Calculated properties

rev-vdW-DF2 on r²SCAN+rVV10 geometries run on a-SiCN:H (39 at.% H, Si₃₆N₂₂C₂₈H₅₄), reaction Si-N + HF → Si-F + H-N of one molecule with one Si-N bond, at one 1.77 Å bond picked as typical, with the attacked Si bonded to 1 N and 3 C, and the leaving N to 3 Si at angles of 113° and 119° to the bond (remark: not checked against measurements; the glass is a bond-switching model) finished: energy of the pre-reaction complex relative to the gas-phase molecule and the bare glass = -0.54 eV
r²SCAN+rVV10 run on silicon-rich hydrogenated amorphous silicon nitride (SiN:H) with 13% H (modelled as Si52N56H16), reaction Si-N + H2O → Si-OH + H-N of one molecule with one Si-N bond, at one 1.71 Å bond picked as typical, with the attacked Si bonded to 4 N, and the leaving N to 3 Si at angles of 105° and 117° to the bond (remark: not checked against measurements; the glass is a bond-switching model) finished: energy of the pre-reaction complex relative to the gas-phase molecule and the bare glass = -0.51 eV
r²SCAN+rVV10 run on non-crystalline SiC hydrogenated to 42 at.% H (cell formula Si₄₀C₄₄H₆₀), reaction Si-Si + HF → Si-F + H-Si of one molecule with one Si-Si bond, at one 2.49 Å bond picked for a low product, with the attacked Si bonded to 1 H, 2 C and 1 Si, and the leaving Si to 3 C and 1 Si at angles of 98°, 107° and 135° to the bond (remark: not checked against measurements; the glass is a bond-switching model) finished: energy of the pre-reaction complex relative to the gas-phase molecule and the bare glass = -0.37 eV
r²SCAN+rVV10 run on borophosphosilicate glass (Si₂₈B₆P₄O₇₅, B:P:Si = 3:2:14), reaction B-O + HCl → B-Cl + H-O of one molecule with one B-O bond, at one 1.35 Å bond picked for a low product, with the attacked B bonded to 3 O, and the leaving O to 1 B and 1 Si at an angle of 134° to the bond (remark: not checked against measurements; the glass is a bond-switching model) finished: energy of the pre-reaction complex relative to the gas-phase molecule and the bare glass = -0.06 eV